First-principles data

Within DFT (r2SCAN), tetragonal Bi2 Mo1 O6 in No. 121 is found to have a theoretical density of 7.20 g/cm3. When Bi2 Mo1 O6 (γ, koechlinite, Pca21) is measured, the density is 8.26 g/cm³ (pycnometry).